## tungsten digermanide (space group I4/mmm, tetragonal), +1% uniaxial strain along [110], other dimensions held
hybrid DFT (HSE06) results
density of electronic states g(E) within roughly 0.2 eV on either side of the Fermi level: 0.105 states/eV per atom
total energy per atom referenced to zero strain: 1.919 meV per atom
σ (uniaxial, tension positive): 4.162 GPa

## BaRhCoP<sub>2</sub> (space group I-4m2, tetragonal)
PBEsol+SOC results
density of electronic states g(E) within roughly 0.2 eV on either side of the Fermi level: 0.863 states/eV per atom

## β-tungsten monoboride, +2.4% uniaxial strain along [010]
HISS results
density of electronic states g(E) within roughly 0.2 eV on either side of the Fermi level: 0.323 states/eV per atom
mean carrier speed at the Fermi energy: 8.022 10⁵ m/s
total energy per atom referenced to zero strain: 7.514 meV per atom
σ (uniaxial, tension positive): 9.363 GPa

## VWN<sub>2</sub> (space group Pmm2, orthorhombic)
revTPSS results
density of electronic states g(E) within roughly 0.2 eV on either side of the Fermi level: 0.471 states/eV per atom
mean carrier speed at the Fermi energy: 3.967 10⁵ m/s

## Y<sub>2</sub>NiZnSi<sub>2</sub> (space group Pmm2, orthorhombic)
DFT (PBEsol) results
density of electronic states g(E) within roughly 0.2 eV on either side of the Fermi level: 0.644 states/eV per atom
Hill-averaged shear modulus G<sub>H</sub>: 53.33 GPa
Young's modulus (Voigt–Reuss–Hill average): 135.7 GPa
ν (Hill average): 0.272
longitudinal wave velocity of the polycrystalline aggregate: 5.620 km/s
v<sub>t</sub> (polycrystal): 3.146 km/s

## MnIrCoGe (space group F-43m, cubic), at 3 GPa
PBEsol+SOC results
density of electronic states g(E) within roughly 0.2 eV on either side of the Fermi level: 0.290 states/eV per atom
largest on-site spin moment: 3.270 Bohr magnetons
maximum absolute m<sub>orb</sub> over all atomic sites: 0.058 Bohr magnetons

## Y<sub>2</sub>CdCu (space group P4/mmm, tetragonal)
N12 results
density of electronic states g(E) within roughly 0.2 eV on either side of the Fermi level: 0.843 states/eV per atom
mean carrier speed at the Fermi energy: 2.835 10⁵ m/s

## Zr<sub>2</sub>VCN (space group C2, monoclinic)
HSE12s results
density of electronic states g(E) within roughly 0.2 eV on either side of the Fermi level: 0.276 states/eV per atom

## V<sub>6</sub>AlGe (space group Amm2, orthorhombic)
TM results
remark: doubtful: the cell isn't fully relaxed
density of electronic states g(E) within roughly 0.2 eV on either side of the Fermi level: 0.740 states/eV per atom

## CdSn (space group Pm-3m)
r2SCAN+rVV10 results
density of electronic states g(E) within roughly 0.2 eV on either side of the Fermi level: 0.457 states/eV per atom
mean carrier speed at the Fermi energy: 13.12 10⁵ m/s

## ScZrRh<sub>6</sub> (space group P4/mmm, tetragonal)
WC results
density of electronic states g(E) within roughly 0.2 eV on either side of the Fermi level: 0.964 states/eV per atom

## V<sub>5</sub>RuSi<sub>2</sub> (space group P-4m2, tetragonal)
r2SCAN+SOC results
density of electronic states g(E) within roughly 0.2 eV on either side of the Fermi level: 0.480 states/eV per atom

## RuB2 (space group Pmmn)
optB86b-vdW results
density of electronic states g(E) within roughly 0.2 eV on either side of the Fermi level: 0.219 states/eV per atom

## AgY<sub>2</sub> (space group P4/mmm, tetragonal)
DFT (PBEsol) results
density of electronic states g(E) within roughly 0.2 eV on either side of the Fermi level: 0.992 states/eV per atom
Hill-averaged shear modulus G<sub>H</sub>: 29.39 GPa
Young's modulus (Voigt–Reuss–Hill average): 75.39 GPa
elastic stiffness constant C<sub>11</sub>: 92.68 GPa
elastic stiffness constant C<sub>12</sub>: 40.58 GPa
elastic stiffness constant C<sub>13</sub>: 43.03 GPa

## HfTaIn<sub>4</sub> (space group P4/mmm, tetragonal), -1% biaxial strain in the (001) plane
rev-vdW-DF2 results
density of electronic states g(E) within roughly 0.2 eV on either side of the Fermi level: 0.442 states/eV per atom
total energy per atom referenced to zero strain: 2.467 meV per atom
avg. in-plane stress (+ = tension): -1.862 GPa

## Au<sub>2</sub>SnCuIn<sub>2</sub> (space group P-4m2, tetragonal)
DFT (r2SCAN) results
density of electronic states g(E) within roughly 0.2 eV on either side of the Fermi level: 0.361 states/eV per atom